Computed values

Crystal & Space group & System & Theory & V/N [Å³/atom] \\
\hline
AgAl$_{5}$ & #189 & - & PBEsol+D3(BJ) & 15.9 \\
Sc2HfTe4 & Cmmm & +2% biaxial strain in the (001) plane & PBEsol & 27.5 \\